Calculated properties

Within HSE06, AgCu2AsSe4 (P-42m, no. 111) (remark: doubtful: it includes the strain energy of another functional's geometry) is found to have an E_f of 0.07 eV atom⁻¹. Within HSE06, AgH2OCl (Pmma) is found to have a calculated lowest direct bandgap of 2.949 eV and a median optical transition energy E_med of 10.36 eV. Within HSE06, Zn2Hg2STe3 (P3m1, no. 156) is found to have a mean atomic volume of 29.7 Å^3/atom. In2Al4N3Sb3 (Cm, no. 8) was studied in r²SCAN, where its average nearest-neighbor distance at the 4-coordinate Sb site equals 2.903 angstrom. Sc4S3 (Cmmm, no. 65) was studied in r²SCAN, where its mean atomic volume equals 19.2 Å^3/atom. ZrPtSe3Te (Cm, no. 8) was studied in rev-vdW-DF2, where its mean atomic volume equals 25.2 Å^3/atom. CaRhH6 (R-3m, no. 166) was studied in r²SCAN, where its mean atomic volume equals 8.5 Å^3/atom. hexagonal GeSb4Te7 (shear strain of +2.25% between the [11-20] and [1-100] directions) was studied in B1WC (remark: doubtful), where its calculated lowest direct bandgap equals 0.721 eV.